Germanium replacing aluminum in wurtzite aluminium nitride in P63mc, #186 (1 in 18) was studied in r²SCAN, where its unit cell dimension a equals 3.112 Å, its unit-cell parameter c equals 5.034 Å, its avg. dopant–NN distance (4 neighbors) equals 2.037 Å and its volumetric strain based on volume per atom equals 1.661 %. Within PBE, gallium replacing silicon in tetragonal Mn2LaSi2 in I4/mmm, #139 (1 in 10) is found to have a ΔE_sub of 0.9 eV. A neutral carbon antisite on the silicon site (site 2 of 2) in trigonal TiSiC2 in P3m1, #156 (32-atom cell) was studied in r²SCAN, where its average outward movement of the atoms coordinating the defect site equals -0.181 Å and its largest displacement magnitude among host-lattice atoms equals 0.193 Å. Within HSE06, a (0 1 0)-oriented monoclinic SnSiO4 surface in P21/c, #14 (4.6 Å film) is found to have an electron affinity of 5.4 eV. Within PBE, scandium replacing niobium (site 1 of 2) in monoclinic W3Nb3C5 in Cm, #8 (16.7% Sc) is found to have a DOS near EF (about ±0.4 eV) of 0.363 states/eV per atom. Within rev-vdW-DF2, a (1 1 0)-oriented orthorhombic TiZrGe2Si2 surface in F222, #22 (11.0 Å film) is found to have a work function φ of 4.1 eV. The (110) surface of FeCo4 in I4/mmm (6.9 Å film) was studied in PBEsol, where its average nearest-neighbor distance equals 2.406 Å, its distance between the top and bottom atomic planes of the slab equals 5.276 Å and its shortest nearest-neighbor distance equals 2.386 Å. Within PET-OMAD-S (machine-learned potential), the (100) surface of Cd2ZnSe3 in I-4m2 (4.3 Å film) is found to have a surface energy σ of 0.3 J/m².